Computed values

initially bare NbN(100) after replacing 5.2 N per nm² with O, 0.78 nm² cell by r2SCAN+rVV10 (remark: from a provisional projection; the slab may be too thin) → average Nb-N back-bond ICOHP before surface modification (bonds that stay intact, surface Nb that receives 1 added O) -3.15 eV, post-modification mean ICOHP of surviving back bonds to N at surface Nb bonded to 1 added O -3.30 eV
F adatom (single, isolated) on monolayer h-BN by HSE06//r2SCAN+rVV10 (remark: the same calculation in r2SCAN+rVV10 missed its lab check on barriers) → Ea for hopping along the fast-diffusion direction 0.416 eV
wurtzite AlN (P63mc, No. 186), Cd_Al, charge 0, spin 1/2, about C3v symmetry, nucleus: N with 3 Al at 1.90 Å and 1 Cd at 2.26 Å, with the most spin by r2SCAN on HSE06 geometries → ¹⁴N NQCC 4.57 MHz, Voronoi spin population of the atom 0.505 electrons
orthorhombic HfO2 (Pca21, No. 29), La_Hf–La_Hf complex, charge -1, spin 1/2, about C1 symmetry, nucleus: Hf with 7 O at 2.03 to 2.23 Å, 2.23 Å from the atom with the most spin by DFT-HSE06 (remark: this charge is never the stable one; the defect's images may have set the spin's place; the electron may be partly the host's own; the isotropic part lacks core polarization) → A_iso(¹⁷⁷Hf) -8.56 MHz, ¹⁷⁷Hf anisotropic hyperfine parameter b (A∥ = a + 2b) 0.28 MHz
the reactant complex of the gas-phase protolysis InCl3 + HBr → InBrCl2 + HCl, singlet by PW6B95-D3(BJ)//ωB97X-D3(BJ) (remark: not checked against measurements) → ΔH_298 with respect to the isolated reactants -29.8 kJ mol⁻¹
α-cristobalite SiO2(101) slab with a surface F density of 4.9 atoms/nm², C atom (bonded to 3 H and N; C-N 1.48 Å) of intact adsorbed Hf(NEtMe)4, coverage 0.61 per nm² by r2SCAN ΔSCF on r2SCAN+rVV10 geometries (remark: its lab check passed, but had no case like this) → C 1s core ionization energy (relative to the vacuum level of the surface with no adsorbate, calibrated using one experimental peak) 291.60 eV
the reaction Rh(EtCp)(cod)* → Rh(cyclo[CH2CH2CHCHCH2CHCHCH])(EtCp)* + H* on Rh(211) precovered with 1.1 (EtCp) per nm², 1.78 nm² cell, cod: 1,5-cyclooctadiene by rev-vdW-DF2 → TS C···H distance (bond cleavage) 1.52 angstrom, absolute value of the transition-state imaginary frequency, frozen slab 924 cm-1, net adsorbate charge at the transition state from Bader analysis -0.38 e, zero-point vibrational energy correction to the forward reaction barrier -0.22 eV
planar-constrained hexagonal h-AlN with 8.33% of the cations replaced by Be and 8.33% by Si, stress-free, one quasi-random Al40Be4Si4N48 cell by DFT-r2SCAN (remark: not checked against measurements) → a-axis lattice constant 3.240 angstrom, c-axis lattice constant 4.170 angstrom
the aqueous cleavage of the Si-N bond of SiF3-N(SiH3)2 (a cluster model of silicon nitride) by H3PO4, no further explicit waters, etchant at 1 mol/L, associative path by B3LYP-D4/C-PCM (remark: this method missed its lab check; ωB97M-V's Si-N barriers are far below those from measured etch rates) → rise in G at 25 °C evaluated between the same two points as the ωB97M-V barrier 41.9 kJ mol⁻¹
tetragonal Cu2LaSi2 (I4/mmm, No. 139) by PBEsol + Boltzmann transport (remark: the same calculation in r2SCAN missed its lab check) → phonon-limited electrical resistivity along a at 295 K 12.1 μΩ cm, electron-phonon resistivity at 295 K along [001] 11.6 μΩ cm, phonon-limited electrical resistivity at 295 K, averaged over directions 11.9 μΩ cm
InGaZnO4 (R3m) with Pb on 11.1% of the Ga sites (1.4×10²¹ cm⁻³), crystal with Ga and Zn in separate layers, periodic array of neutral dopants, at the undoped r2SCAN lattice, no spin-orbit coupling by HSE06 on r2SCAN geometries (remark: not checked against measurements; one dopant per cell can't show mixed charge states) → host-band free-carrier density normalised to the dopant density 0.00
amorphous In-Zn oxide (In:Zn = 2:1), O atom (bonded to 4 In at 2.09 to 2.28 Å), defect-free, quenched sample 6 by DFT-r2SCAN (remark: such values missed their lab check; a learned potential made the glass) → C_Q (e²qQ/h) of ¹⁷O -2.39 MHz, quadrupole asymmetry parameter η 0.79
regular Si–O bond near the interface between amorphous SiO2 and amorphous HfO2 on top of it, 1.3 Å into the amorphous SiO2 from interface 1, total charge 0, reaction: among the atoms of Si-O + NH3, a step that breaks Hf-O, Hf-O, Si-O, Si-N and N-H and forms Si-N and O-H by r2SCAN+rVV10 (remark: one path at one site in one model; a more direct path may be much lower; may include a change elsewhere in the stack; not checked against measurements) → ΔE‡ (forward) 1.52 eV, backward barrier 1.02 eV
Ni3Si (Pm-3m), interstitial Be by RPBE on r2SCAN geometries (remark: not checked against measurements) → heat of solution of Be from bulk beryllium 1.94 eV
rock-salt GaN co-doped with 8.33 at.% Be and 8.33 at.% Hf (cation basis), stress-free, one quasi-random Ga40Be4Hf4N48 cell by DFT-r2SCAN (remark: not checked against measurements) → a-axis lattice constant 4.258 angstrom
sapphire (Al2O3), Os_Al, charge +1, spin 1, about C1 symmetry, nucleus: O with 3 Al at 1.88 to 2.07 Å and 1 Os at 2.00 Å, 2.0 Å from the atom with the most spin by DFT-HSE06 (remark: not fully relaxed) → oxygen-17 hyperfine interaction tensor eigenvalue closest to zero 0.46 MHz, ¹⁷O principal hyperfine coupling constant (middle by magnitude) 1.89 MHz, ¹⁷O A-tensor eigenvalue of largest magnitude -11.7 MHz, core-polarization contribution to the ¹⁷O isotropic hyperfine coupling constant 2.43 MHz
unsupported 8-cation-layer (101) slab cleaved from ferroelectric o-ZrO2 (Pca21), polar axis c, with 1 × (F⁻ added on the positive face and H⁺ added on the negative face) per 37 Å² cell by LDA on r2SCAN+rVV10 geometries (remark: not checked against measurements; the bare film is only metastable) → energy of reaction of the pristine film with HF, per charge pair formed on its faces (negative if exothermic) -3.703 eV
the reaction HCHO* → HCO* + H* on Ru(0001) precovered with 1.9 (EtCp) per nm², 1.59 nm² cell by RPBE//rev-vdW-DF2 (remark: not checked against measurements; an adsorbed state may be short-lived) → ΔE of reaction with adsorbates at infinite separation -0.21 eV
amorphous form of Ga2O3, Ga atom (bonded to 5 O; 3.41 Å from the defect) at interstitial H (charge -1; as H on metal; nearest metals Ga at 1.5 Å, Ga at 2.6 Å, Ga at 3.4 Å, Ga at 3.4 Å and Ga at 3.5 Å) by HSE06 on r2SCAN geometries (remark: such values missed their lab check; a learned potential made the glass; usually not the lowest form at this charge) → C_Q(⁷¹Ga) -20.5 MHz
aqueous oxidation of the Si-C bond in SiF3-CH2SiH3, a cluster model of SiC or SiCO, by H2O2, 3 further explicit waters, etchant at 1 mol/L, multistep oxidation by PBE0-D3(BJ)/SMD//B3LYP-D4 (remark: this method missed its lab check) → free energy of the pre-reaction complex with respect to the isolated reactants at 25 °C 34.1 kJ mol⁻¹, Gibbs free energy change for forming the intermediate adduct from the separated reactants at 25 °C 49.4 kJ mol⁻¹, Gibbs energy of the second transition state relative to the separated reactants (Si-O forms, C-O forms, Si-C breaks, O-O breaks and H transfer, 25 °C) 115.4 kJ/mol, G_rel of the product complex (25 °C, reference: infinitely separated reactants) -278.8 kJ mol⁻¹
bare wurtzite ZnO(10-10) surface, Si atom (in SiH2; bonded to 2 H, and to 2 O of the surface) of the adsorbed product of the step SiH3* → SiH2* + H* (earlier: SiH3(NiPr2) dissociates at its bond to NiPr2), coverage 0.75 per nm² by PBEsol ΔSCF on r2SCAN+rVV10 geometries (remark: its lab check passed, but had no case like this; the product may have lower forms) → Si 2p3/2 core ionization energy (relative to the vacuum level of the surface with no adsorbate, calibrated using one experimental peak) 106.38 eV
amorphous InGaZnO4 quenched at 3 K/ps, Ga atom (bonded to 5 O; 2.55 Å from the defect) at an O vacancy holding one H (charge +1; as H on metal; the missing O was bonded to 1 In, 1 Ga and 1 Zn; nearest metals Zn at 1.8 Å, In at 2.0 Å, Ga at 2.5 Å, Ga at 3.3 Å and In at 3.7 Å) by DFT-r2SCAN (remark: not checked against measurements; a learned potential made the glass; without the cell's charged background, about 0.2 eV higher per unit of positive charge; with the core hole its sign may differ) → initial-state Ga 1s core-level shift (CLS) from the mean Ga binding energy in the defect-free film 0.12 eV, Ga 1s BE shift (initial state only, same atom, defective minus pristine) 0.24 eV
the third intermediate in the aqueous cleavage of the Si-O bond of Si(OH)2F-OH by H3PO4 with H3O⁺, 3 further explicit waters, etchant at 1 mol/L, its parts already together, associative path; at this point: adduct by ωB97M-V/SMD//B3LYP-D4 → Wiberg bond index of the Si–O bond to the leaving group 0.58, q_IAO(central Si) 1.95 e, leaving-oxygen IAO charge -0.73 e
hexagonal Os (P63/mmc, No. 194), vacancy-trapped carbon, C next to 5 Os by DFT-r2SCAN → C Bader charge -0.75 e, Bader atomic volume of carbon 8.4 Å3